Computed values

| Crystal | Case | Theory | Remark | E_def(surface) [eV] | Distortion energy of the adsorbate, E_dist,ads [eV] | Interaction energy of the strained adsorbate and surface in the distortion/interaction analysis [eV] | ΔEc,nl on adsorption (nonlocal dispersion term) [eV] |
|---|---|---|---|---|---|---|---|
| tricarbonyl(1,3-cyclohexadiene)ruthenium adsorbed on amorphous SiO2 with 4.1 F per nm² | coverage 0.69 per nm², intact | r2SCAN+rVV10 | one small patch, and a learned potential made the glass; the surface is metastable, as it has a lower form | 0.02 | 0.03 | -0.81 | -0.58 |